compound & symmetry & functional & remark & enthalpy of mixing ΔH_mix from the C2/m end members RhS2O8 and RhSe2O8 [meV atom⁻¹] \\
\hline
RhSeSO8 & Cm, no. 8 & vdW-DF & doubtful: it includes the strain energy of another functional's geometry & 0.556 \\